Within r2SCAN, triclinic Li$_3$Y$_7$Ge$_2$S$_8$ in P1, no. 1 is found to have a shear modulus of elasticity of 40 GPa and an elastic modulus (E) of 98 GPa. monoclinic Sr$_2$YBiO$_6$ in P2$_1$/c, no. 14 was studied in r2SCAN+rVV10, where its shear modulus of elasticity equals 69 GPa and its elastic modulus (E) equals 177 GPa. Within r2SCAN, rhombohedral NaLi$_2$In$_3$Rh$_4$F$_{24}$ in R$\bar{3}$, no. 148 is found to have a shear modulus of elasticity of 27 GPa and an elastic modulus (E) of 69 GPa. rhombohedral Ti$_6$TaZn$_3$Ga$_{18}$ in R$\bar{3}$, no. 148 was studied in r2SCAN, where its shear modulus of elasticity equals 50 GPa and its elastic modulus (E) equals 130 GPa. monoclinic Ba$_3$In$_2$N$_4$ in C2/c, no. 15 was studied in r2SCAN, where its shear modulus of elasticity equals 32 GPa and its elastic modulus (E) equals 84 GPa. Tb4WGa12 in Im-3m was studied in r2SCAN, where its shear modulus of elasticity equals 48 GPa and its elastic modulus (E) equals 122 GPa. Within r2SCAN+U, triclinic KLiCa$_2$Mn$_2$V$_4$(PO$_4$)$_6$ in P1, no. 1 is found to have a shear modulus of elasticity of 46 GPa and an elastic modulus (E) of 120 GPa. Within r2SCAN, orthorhombic NdPdGa in Pnma, no. 62 is found to have a shear modulus of elasticity of 22 GPa and an elastic modulus (E) of 62 GPa. monoclinic Ca$_2$CuAlAs$_2$Se in P2/m, no. 10 was studied in r2SCAN, where its shear modulus of elasticity equals 40 GPa and its elastic modulus (E) equals 99 GPa. hexagonal LaGd in P6$_3$/mmc, no. 194 was studied in r2SCAN, where its shear modulus of elasticity equals 20 GPa and its elastic modulus (E) equals 48 GPa. Within r2SCAN+rVV10, Ba6Ti3O10(O2)2 in C2/c is found to have a shear modulus of elasticity of 58 GPa and an elastic modulus (E) of 147 GPa. Within r2SCAN, triclinic Li$_4$Mg$_{24}$Zn$_8$Hf$_3$O$_{40}$ in P1, no. 1 is found to have a shear modulus of elasticity of 92 GPa and an elastic modulus (E) of 231 GPa. monoclinic YSiBO$_5$ in P2$_1$/c, no. 14 was studied in r2SCAN, where its shear modulus of elasticity equals 88 GPa and its elastic modulus (E) equals 221 GPa. RbPbLaF6 in Imm2 was studied in r2SCAN+U, where its shear modulus of elasticity equals 20 GPa and its elastic modulus (E) equals 54 GPa. Within r2SCAN, tetragonal MgSi$_7$P$_2$ in I$\bar{4}$m2, no. 119 is found to have a shear modulus of elasticity of 52 GPa and an elastic modulus (E) of 131 GPa. triclinic Sr$_7$GdMn$_8$Se$_8$O$_{48}$ in P1, no. 1 was studied in r2SCAN+U, where its shear modulus of elasticity equals 49 GPa and its elastic modulus (E) equals 126 GPa. trigonal HfTa$_2$Co$_2$CuInSn$_2$ in P3m1, no. 156 was studied in r2SCAN, where its shear modulus of elasticity equals 86 GPa and its elastic modulus (E) equals 217 GPa. monoclinic Cu(HSO$_4$)$_2$ in P2$_1$/c, no. 14 was studied in r2SCAN+U, where its shear modulus of elasticity equals 18 GPa and its elastic modulus (E) equals 45 GPa. Within r2SCAN+U, tetragonal Ni$_2$MoO$_6$ in P4$_2$/mnm, no. 136 is found to have a shear modulus of elasticity of 87 GPa and an elastic modulus (E) of 227 GPa. Within r2SCAN+rVV10, rhombohedral GeSe is found to have a shear modulus of elasticity of 27 GPa and an elastic modulus (E) of 67 GPa. Within r2SCAN+rVV10, tetragonal K$_2$MgBr$_4$ in I4/mmm, no. 139 is found to have a shear modulus of elasticity of 10 GPa and an elastic modulus (E) of 25 GPa. rhombohedral RbGa$_3$O$_5$ in R$\bar{3}$c, no. 167 was studied in r2SCAN, where its shear modulus of elasticity equals 78 GPa and its elastic modulus (E) equals 202 GPa. orthorhombic CsAsO$_3$ in Pbcm, no. 57 was studied in r2SCAN+rVV10, where its shear modulus of elasticity equals 17 GPa and its elastic modulus (E) equals 44 GPa. Within r2SCAN+rVV10, HgZnGa3As3Se2 in R3m is found to have a shear modulus of elasticity of 34 GPa and an elastic modulus (E) of 88 GPa. tetragonal Sr$_2$ThIr$_8$PbGe$_6$Si$_2$ in P4mm, no. 99 was studied in r2SCAN, where its shear modulus of elasticity equals 63 GPa and its elastic modulus (E) equals 163 GPa. Within r2SCAN, Nb6CuTe in Pm-3 is found to have a shear modulus of elasticity of 57 GPa and an elastic modulus (E) of 155 GPa. orthorhombic BaSrSiO$_4$ in P2$_1$2$_1$2$_1$, no. 19 was studied in r2SCAN, where its shear modulus of elasticity equals 49 GPa and its elastic modulus (E) equals 125 GPa. Bi8S3 in R-3m was studied in r2SCAN+rVV10, where its shear modulus of elasticity equals 19 GPa and its elastic modulus (E) equals 48 GPa. Within r2SCAN, Cu2HgSiSe4 in Pmn21 is found to have a shear modulus of elasticity of 26 GPa and an elastic modulus (E) of 68 GPa. triclinic LiCa$_7$Mg$_{16}$F$_{48}$ in P1, no. 1 was studied in r2SCAN, where its shear modulus of elasticity equals 32 GPa and its elastic modulus (E) equals 83 GPa. Within r2SCAN, monoclinic Eu$_6$Cl$_3$F$_{11}$ in Pm, no. 6 is found to have a shear modulus of elasticity of 25 GPa and an elastic modulus (E) of 66 GPa. Within r2SCAN+rVV10, Cd3Zn7Cl16 in P21/m is found to have a shear modulus of elasticity of 10 GPa and an elastic modulus (E) of 26 GPa.